{"compound": "orthorhombic CdErCsTe3", "space_group": "#63", "system": "V(Cd) defect", "method": "r²SCAN+rVV10 with HSE06 band edges", "PL band width W(300 K) for electron capture by the -1 state [eV]": 0.40}
{"compound": "antifluorite Na2Se", "space_group": "#225", "system": "Na(i) defect, in the growth limit that most favours this defect", "method": "r²SCAN+rVV10 with HSE06 band edges", "defect formation energy ΔHD,q (q = +1, EF = EV) [eV]": -2.22, "defect formation energy ΔHD,q (q = 0, EF = EV) [eV]": 0.73}
{"compound": "Ca2SnSe3", "space_group": "P-3m1", "system": "(10-12) surface, ending in Ca2SnSe3 over Ca2SnSe3, from the bulk band edges", "method": "r²SCAN+rVV10", "CBM depth below vacuum [eV]": 2.43}
{"compound": "hexagonal GaI3O9", "space_group": "#173", "system": "V(Ga) defect", "method": "r²SCAN with HSE06 band edges", "remark": "further charges may be stable", "(+/0) level relative to the valence band maximum [eV]": 2.11, "(+/0) level's depth below the conduction band minimum [eV]": 2.80, "(0/3−) level relative to the valence band maximum [eV]": 2.56, "(0/3−) level's depth below the conduction band minimum [eV]": 2.35}
{"compound": "orthorhombic NbK3S4", "space_group": "#62", "system": "(010) surface, outermost layer K, subsurface S", "method": "r²SCAN+rVV10", "outward displacement of the outermost K atoms relative to the slab centre [Å]": -0.17}
{"compound": "CaAgP", "space_group": "P-62m", "system": "(11-20) surface, ending in half a plane of Ag over 2 Ca", "method": "DFT (r2SCAN)", "work function φ [eV]": 2.60}
{"compound": "orthorhombic Mg2SiSe4", "space_group": "#62", "system": "Al(Si) defect", "method": "r²SCAN with HSE06 band edges", "remark": "further charges may be stable", "PL band width W(300 K) for electron capture by the 0 state [eV]": 0.42}
{"compound": "alpha-quartz SiO2", "system": "(C(Si) + Li(i)) complex", "method": "DFT (r2SCAN)", "remark": "C_Si–Li_i can rearrange into a lower defect; the host may rearrange around Li_i(-1)", "binding energy Eb ((C(Si)-Li(i))^{-} formed from C(Si)^{0} + Li(i)^{-}, positive means attraction) [eV]": 2.40}
{"compound": "wolframite-type WZnO4", "system": "Al(Zn) defect", "method": "hybrid DFT (HSE06)", "remark": "further charges may be stable", "(+/0) level relative to the valence band maximum [eV]": 3.99, "(+/0) level's depth below the conduction band minimum [eV]": 0.39}
{"compound": "4H-SiC", "system": "(P(C) + N(i)) complex", "method": "hybrid DFT (HSE06)", "remark": "shallow levels aren't counted", "highest stable charge state q_max [e]": 2, "lowest stable charge state [e]": 0}
{"compound": "tetragonal TiMg3SrN4", "space_group": "#88", "system": "V(Ti) defect", "method": "r²SCAN with HSE06 band edges", "(4+/3+) level relative to the valence band maximum [eV]": 0.21, "(4+/3+) level's depth below the conduction band minimum [eV]": 3.38, "(3+/2+) level relative to the valence band maximum [eV]": 1.13, "(3+/2+) level's depth below the conduction band minimum [eV]": 2.47, "(2+/+) level relative to the valence band maximum [eV]": 1.67, "(2+/+) level's depth below the conduction band minimum [eV]": 1.93}
{"compound": "tetragonal ordered BeTe0.5S0.5", "space_group": "#122", "system": "H(i) defect", "method": "hybrid DFT (HSE06)", "(+/−) level relative to the valence band maximum [eV]": 1.28, "(+/−) level's depth below the conduction band minimum [eV]": 1.71}
{"compound": "Sr4IrO6", "space_group": "R-3c", "system": "(01-12) surface, ending in half a plane of Sr over O, from the bulk band edges", "method": "DFT (r2SCAN)", "remark": "The ionisation energy lies outside the usual range, so it may be wrong", "CBM depth below vacuum [eV]": 0.94}
{"compound": "α-AgI3O8", "system": "V(O) defect, Wyck. 4c, x/a = 0.08, y/b = 0.25, z/c = 0.41", "method": "DD-RSH-CAM", "remark": "further charges may be stable", "(2+/0) level relative to the valence band maximum [eV]": 2.25, "(2+/0) level's depth below the conduction band minimum [eV]": 3.01}
{"compound": "VInO4-V", "system": "Vac(V) defect, in the growth limit that most favours this defect", "method": "r²SCAN with HSE06 band edges", "remark": "further charges may be stable", "defect formation energy ΔHD,q (q = +3, EF = EV) [eV]": 4.29, "defect formation energy ΔHD,q (q = +2, EF = EV) [eV]": 4.86, "defect formation energy ΔHD,q (q = +1, EF = EV) [eV]": 6.02, "defect formation energy ΔHD,q (q = 0, EF = EV) [eV]": 7.18, "defect formation energy ΔHD,q (q = -1, EF = EV) [eV]": 8.67, "defect formation energy ΔHD,q (q = -2, EF = EV) [eV]": 11.14}
{"compound": "Pb0.364Mg0.636S", "space_group": "#225", "system": "statistically disordered mixed crystal", "method": "r²SCAN+rVV10", "volume per atom [Å³/atom]": 20.9}